- w-aluminum nitride, W_Al, defect charge +1, spin moment 2 μB, concentration 1·10²⁰ cm⁻³, RTA solution at T = 300 K, neglecting scattering by free electrons and holes: r2SCAN + T-matrix and Boltzmann transport (remark: this method missed its lab check on dopants that give free carriers; the defect's scattering is probably a little low; leaves out scattering by the defect's spin or reorientation) phonon frequency at 50% cumulative lattice thermal conductivity 7.2 THz, phonon mean free path Λ corresponding to a normalized cumulative thermal conductivity of 50% 46 nm
- cubic indium(III) phosphide (F-43m), vacancy on the P sublattice, charge state +3, free-carrier scattering neglected, defect concentration 1 × 10²⁰ cm⁻³, T = 300 K, RTA: PBEsol (partly with r2SCAN force constants) + T-matrix and Boltzmann transport (remark: the same calculation in r2SCAN missed its lab check on dopants that give free carriers; the defect's scattering is probably a little low; a lower structure may have been missed; this charge state may not be the stable one) phonon frequency at 50% cumulative lattice thermal conductivity 0.75 THz, phonon mean free path Λ corresponding to a normalized cumulative thermal conductivity of 50% 430 nm
- zinc-blende silicon carbide, Mg_Si, charge state -2, free-carrier scattering neglected, defect concentration 1 × 10²⁰ cm⁻³, T = 300 K, RTA: HSE06 (partly with r2SCAN force constants) + T-matrix and Boltzmann transport (remark: the same calculation in r2SCAN missed its lab check on dopants that give free carriers; the defect's scattering is probably a little low; may not be converged in the phonon mesh) phonon frequency at 50% cumulative lattice thermal conductivity 4.1 THz, phonon mean free path Λ corresponding to a normalized cumulative thermal conductivity of 50% 970 nm
- c-boron nitride, RTA, 300 K: HSE06 (partly with r2SCAN force constants) + Boltzmann transport (3- and 4-phonon and isotope scattering) phonon frequency at 10% cumulative lattice thermal conductivity 2.7 THz, phonon frequency at 50% cumulative lattice thermal conductivity 11 THz, phonon frequency at 90% cumulative lattice thermal conductivity 20 THz
- cubic magnesia (Fm-3m), Be_Mg, neutral charge state, relaxed off-site Be, defect density 1e20 cm^-3, relaxation time approximation at 300 K: r2SCAN + T-matrix and Boltzmann transport (remark: this method missed its lab check) phonon frequency at 50% cumulative lattice thermal conductivity 5.6 THz, phonon mean free path Λ corresponding to a normalized cumulative thermal conductivity of 50% 32 nm
- zinc-blende GaP (F-43m), H on P's site, neutral, H relaxed off the site, like an interstitial beside a vacancy, 1e20 defects/cm³, 300 K, relaxation-time approximation: r2SCAN + T-matrix and Boltzmann transport (remark: this method missed its lab check) phonon frequency at 50% cumulative lattice thermal conductivity 1.2 THz, phonon mean free path Λ corresponding to a normalized cumulative thermal conductivity of 50% 710 nm
- bixbyite indium(III) oxide, As_In, In site with S6 symmetry, charge state +2, free-carrier scattering neglected, defect concentration 1 × 10²⁰ cm⁻³, at 300 K, within the RTA: HSE06 (partly with r2SCAN force constants) + T-matrix and Boltzmann transport (remark: the same calculation in r2SCAN missed its lab check on dopants that give free carriers; the defect's scattering is probably a little low) phonon frequency at 50% cumulative lattice thermal conductivity 1.5 THz, phonon mean free path Λ corresponding to a normalized cumulative thermal conductivity of 50% 120 nm
- rhombohedral indium gallium zinc oxide (R3m), vacancy on the O sublattice, ordered model, O site with 3 Ga and 1 Zn nearest neighbors, neutral defect density 1e20 cm⁻³, at 300 K in the relaxation time approximation: r2SCAN + T-matrix and Boltzmann transport (remark: this method missed its lab check; the real, disordered material conducts heat much less well; a lower structure may have been missed; this charge state may not be the stable one) phonon frequency at 50% cumulative lattice thermal conductivity 1.5 THz, phonon mean free path Λ corresponding to a normalized cumulative thermal conductivity of 50% 250 nm
- cubic carbon (Fd-3m), Zn_i, charge state -1, 1 unpaired electron, free-carrier scattering neglected, defect concentration 1 × 10²⁰ cm⁻³, T = 300 K, RTA: PBEsol (partly with r2SCAN force constants) + T-matrix and Boltzmann transport (remark: the same calculation in r2SCAN missed its lab check on dopants that give free carriers; leaves out scattering by the defect's spin or reorientation; from a small supercell, whose images affect the defect strongly) phonon frequency at 50% cumulative lattice thermal conductivity 5.0 THz, phonon mean free path Λ corresponding to a normalized cumulative thermal conductivity of 50% 810 nm
- zinc-blende BP (F-43m), interstitial F, charge +1, no free-carrier scattering, 1e20 defects/cm³, 300 K, relaxation-time approximation: r2SCAN + T-matrix and Boltzmann transport (remark: this method missed its lab check on dopants that give free carriers; rough, as an atom is too loosely held to be harmonic; its structure depends on the supercell's size) phonon frequency at 50% cumulative lattice thermal conductivity 4.0 THz, phonon mean free path Λ corresponding to a normalized cumulative thermal conductivity of 50% 670 nm
- α-aluminum oxide, Cu_Al, q = -2, Cu relaxed off-site, no electron–phonon scattering, defect density 1e20 cm⁻³, T = 300 K, relaxation time approximation: PBEsol (partly with r2SCAN force constants) + T-matrix and Boltzmann transport (remark: the same calculation in r2SCAN missed its lab check on dopants that give free carriers; the defect's scattering is probably a little low; may not be converged in the phonon mesh) phonon frequency at 50% cumulative lattice thermal conductivity 4.6 THz, phonon mean free path Λ corresponding to a normalized cumulative thermal conductivity of 50% 37 nm
- wurtzite gallium(III) nitride, Mg_i, charge state +2, free-carrier scattering neglected, defect concentration 1 × 10²⁰ cm⁻³, T = 300 K, RTA: PBEsol (partly with r2SCAN force constants) + T-matrix and Boltzmann transport (remark: the same calculation in r2SCAN missed its lab check on dopants that give free carriers; the defect's scattering is probably a little low) phonon frequency at 50% cumulative lattice thermal conductivity 2.0 THz, phonon mean free path Λ corresponding to a normalized cumulative thermal conductivity of 50% 1200 nm